formula  method  remark  SD of ε(+2/0) over sites at the valence band top [eV]  standard deviation of the (+2/0) charge transition level above the VBM, across sites at the top of the valence band [eV]
self-trapped holes (a peroxide at charge +2) in amorphous Ga-Zn oxide (Ga:Zn = 1:5)  DFT-r2SCAN  a learned potential made the glass; not checked against measurements, and a related check on crystals missed  0.18  0.20